First-principles data

Task: estimate the HSE06 ΔSCF on r²SCAN+rVV10 geometries result for a surface O atom (bonded to H and Si, and to Hf of the adsorbate; 0.3 Å below the adsorbate-free surface's top heavy atom) beside the adsorbed product of the step O-H* + O-Hf(OMe)3* → (O)2Hf(OMe)2* + MeOH (earlier: Hf(OMe)4 monomer binds at O-H and loses OMe as MeOH) on am-SiO2 with a surface OH concentration of 4.1 per nm² (adsorbate coverage of 0.69 per nm²) (remark: its lab check passed, but had no case like this; one small patch, and a learned potential made the glass; the surface is metastable, as it has a lower form; the product may have lower forms).
Answer: core-level O 1s binding energy (from the vacuum level of the adsorbate-free surface, calibrated to one measured line) 539.96 eV and core-level O 1s binding-energy shift (relative to the substrate's own line) 1.79 eV